DFT results

With r2SCAN+rVV10, we obtain for C$_{14}$H$_{12}$Cl$_{2}$Cu$_{2}$N$_{6}$ (C2/c) an average Bader charge of Cu of 0.75 e, an average Bader charge of C of 0.16 e, an average Bader charge of N of -0.57 e, an average Bader charge of H of 0.09 e and an average Bader charge of Cl of -0.69 e. Calculations on LaHgSi (Cmcm) with r²SCAN yield an average Bader charge of La of 1.43 e, an average Bader charge of Hg of -0.52 e and an average Bader charge of Si of -0.90 e. With r²SCAN, we obtain for Li$_{2}$ZnSiSe$_{4}$ (I$\bar{4}$) an average Bader charge of Li of 0.88 e, an average Bader charge of Zn of 0.83 e, an average Bader charge of Si of 2.27 e and an average Bader charge of Se of -1.22 e. With r²SCAN, we obtain for the Pd-Ag-Bi compound Pd$_{4}$Ag$_{3}$Bi$_{2}$ (P$\bar{3}$m1) an average Bader charge of Pd of -0.29 e, an average Bader charge of Ag of 0.06 e and an average Bader charge of Bi of 0.49 e. With r²SCAN, we obtain for the Co-Ir compound Co$_{2}$Ir (Cm) an average Bader charge of Co of 0.27 e and an average Bader charge of Ir of -0.55 e. Calculations on C7H9N3O (P21/c) with r2SCAN+rVV10 yield an average Bader charge of C of 0.31 e, an average Bader charge of H of 0.24 e, an average Bader charge of O of -1.29 e and an average Bader charge of N of -1.01 e. Calculations on the Mg-Zr-Ga compound MgZr$_{2}$Ga$_{2}$ (P4/mbm) with r²SCAN yield an average Bader charge of Mg of 1.45 e, an average Bader charge of Zr of 1.15 e and an average Bader charge of Ga of -1.87 e. With r2SCAN+rVV10, we obtain for the copper hafnium tin sulfide CuHfSnS$_{3}$ (Pmma) an average Bader charge of Cu of 0.42 e, an average Bader charge of Hf of 2.14 e, an average Bader charge of Sn of 0.73 e and an average Bader charge of S of -1.10 e. Calculations on the cesium lanthanum cerium sulfide Cs$_{4}$La$_{3}$CeS$_{8}$ (R$\bar{3}$m) with r2SCAN+rVV10 yield an average Bader charge of Cs of 0.79 e, an average Bader charge of La of 1.93 e, an average Bader charge of Ce of 1.89 e and an average Bader charge of S of -1.35 e. With r²SCAN, we obtain for the Zr-Ni-Ir-Al compound Zr$_{3}$NiIr$_{2}$Al$_{3}$ (P$\bar{6}$2m) an average Bader charge of Zr of 1.65 e, an average Bader charge of Ni of -2.99 e, an average Bader charge of Ir of -2.96 e and an average Bader charge of Al of 1.33 e. Calculations on Sr4RhCuZn2 (P-6m2) with r2SCAN+rVV10 yield an average Bader charge of Sr of 0.96 e, an average Bader charge of Rh of -1.55 e, an average Bader charge of Cu of -1.01 e and an average Bader charge of Zn of -0.65 e. With r²SCAN, we obtain for tetragonal CuIr2YB (P4/mmm) an average Bader charge of Y of 1.81 e, an average Bader charge of Ir of -0.88 e, an average Bader charge of Cu of 0.10 e and an average Bader charge of B of -0.15 e.